Mg3Si2Te6 (P-31c) / DFT-r2SCAN / net magnetic moment μ: 0.00 μ_B/atom
Pd16Si7Zr6(21-31) (R3m, rhombohedral) / DFT-r2SCAN / surface energy per unit area: 1.65 J m⁻²
CdCl12H8N2S14W6 (R-3, rhombohedral) / HSE06+D3 / E_form: -0.70 eV per atom
Cd7Cu16PdS24Si8Te8 (Cm, monoclinic) / r2SCANh / theoretical band gap Eg: 0.61 eV
PbY8Ta3O21 (C2) / r2SCANh / net magnetic moment μ: 0.00 μ_B/atom
Mo2NbTaTc2Ti (R3m, rhombohedral) / DFT-r2SCAN / compression modulus: 241 GPa
HgOS (R-3m, rhombohedral) / DFT-HSE06 / theoretical lowest direct bandgap: 3.11 eV
KLi2VS4 (I-42m) / DFT-r2SCAN / compression modulus: 29 GPa
wurtzite AlAs(10-10) / r2SCAN+rVV10 / EA (semi-local DFT): 3.48 eV / semilocal ionization energy: 5.57 eV [experiment: AlAs (F-43m): ionisation energy 6 eV; AlAs (zincblende, F-43m): electron affinity 3.5 eV (298 K)]
Li3Zr12O8N8 (R-3m) / DFT-r2SCAN / compression modulus: 138 GPa
Mg4As2Te (R-3m) / HSE06+D3 / theoretical lowest direct bandgap: 2.33 eV / theoretical Eg (with SOC): 1.30 eV / ρ: 4.17 g/cm³ / E_compound − E_competing phases: 5 meV atom⁻¹
Pd8AsS (P-4) / DFT-HSE06 / ρ: 10.56 g/cm³ / E_compound − E_competing phases: 8 meV atom⁻¹
La32RuTe23 (I-4, tetragonal) / r2SCAN+rVV10 / net magnetic moment μ: 0.00 μ_B/atom
O7Si2W (P4212, tetragonal) / DFT-r2SCAN / E_form: -2.70 eV per atom
Au4In2Na (I4/mmm, tetragonal) / MS2 / ρ: 12.40 g/cm³ / total density of states (TDOS) at EF: 0.33 per eV per atom
GeMn2O6 (P42/mnm, tetragonal) / r2SCAN+U / maximum local magnetic moment: 2.54 Bohr magnetons / Js: 0.00 T / energy gain of the FM state over the most stable alternative spin configuration: -18 meV per magnetic atom
KO7Si2Ta (P4/mbm, tetragonal), B_Si / r2SCAN, against HSE06's band edges / acceptor ionisation energy (EA − EV): 1.49 eV / ionization energy of the deepest defect level, measured from the nearer band edge: 1.49 eV
MgVOsIr (F-43m), species: O2 / DFT-r2SCAN / exothermicity of the O2 uptake reaction: 11.24 eV per molecule / relative mass taken up as O2 in the first step: 0.7 %
Mg7O6(OH)F (P-3m1) / r2SCAN+rVV10, without spin-orbit coupling, over all directions / electron band mass: 0.71 mₑ
AcAl9Co2(11-20) (P6/mmm, hexagonal), spin polarisation off / DFT-r2SCAN / surface energy per unit area: 1.50 J m⁻²
Ba3RhSb2Sr3 (P-62m, hexagonal) / DFT-r2SCAN / E_form: -0.79 eV per atom
Mg4NiO5 (Ama2, orthorhombic) / r2SCAN+U / ρ: 4.15 g/cm³ / E_compound − E_competing phases: 79 meV atom⁻¹
AuTi6O12Cl (C2/c) / DFT-HSE06 / theoretical Eg (with SOC): 3.04 eV / ρ: 3.11 g/cm³ / E_compound − E_competing phases: 57 meV atom⁻¹
La2Ir2O7 (Fd-3m) / r2SCANh / volume: 13.1 Å³ per atom
GeNi5(110) (Cmme, orthorhombic) / DFT-r2SCAN (remark: on (110), next to Ni) / r2SCAN activation energy for dissociation of adsorbed H2O: 0.91 eV / energy barrier for dissociating gaseous H2O on the surface (r²SCAN): 0.43 eV / r²SCAN co-adsorption energy of adjacent H2O fragments: -1.02 eV / r2SCAN transition-state energy for H2O dissociation: 0.43 eV
NiPt3Ta2 (Pmmm, orthorhombic) / DFT-r2SCAN / volume: 15.1 Å³ per atom
F5H5Hg4O4 (P21, monoclinic) / r2SCAN+rVV10 / E_form: -1.21 eV per atom
ZrNiSb (Pnma), (112) surface, no spin / DFT-r2SCAN / work function Φ: 4.20 eV
GaO (Pbca, orthorhombic), neutral V_Ga / r2SCAN with the RPA's correction / RPA-corrected gallium vacancy formation energy: 5.97 eV
Cu2O11Ti5 (P-1, triclinic) / r2SCAN+U / E_form: -2.78 eV per atom
Al2Ge2NaNi2O12Sb (P-1, triclinic) / r2SCAN+U / net magnetic moment μ: 0.00 μ_B/atom
CdLaSe4Y (Imma, orthorhombic) / r2SCAN+rVV10 / compression modulus: 55 GPa